DFT results

Compound; Case; Theory; Remark; Result
amorphous InGaZnO4; "In atom (bonded to 5 O and 1 H; to 6 O without the defect; 2.03 Å from the defect) at an O vacancy holding two H (charge 0; as two H on metals; the missing O was bonded to 2 In, 1 Ga and 1 Zn; nearest metals Ga at 2.1 Å, In at 2.2 Å, Zn at 2.3 Å, In at 2.5 Å and Zn at 3.2 Å)"; DFT (r2SCAN); "such values missed their lab check, which had only other elements; a learned potential made the glass"; "quadrupole coupling C_Q of ¹¹⁵In 160 MHz; field-gradient asymmetry η 0.77"
amorphous In-Ga-O with In:Ga = 1:2; "In atom (bonded to 5 O; 3.52 Å from the defect) at an O vacancy holding one H (charge -1; as H on metal; the missing O was bonded to 4 In; nearest metals In at 2.0 Å, In at 2.1 Å, In at 2.2 Å, In at 2.8 Å and Ga at 3.3 Å)"; HSE06 on r2SCAN geometries; "such values missed their lab check, which had only other elements; a learned potential made the glass; metals trap two of the electrons, and in HSE06 such forms are almost never as stable as charge +1"; quadrupole coupling C_Q of ¹¹⁵In 76 MHz